Simulation summary

* Ni16ZrTi7O32 (P-43m): DFT-HSE06 (remark: the magnetic order is undecided) net magnetic moment μ 0.57 μ_B/atom
* Hf3SnO8 (P2), neutral O vacancy: DFT-r2SCAN vacancy-induced change in total magnetic moment 0.00 Bohr magnetons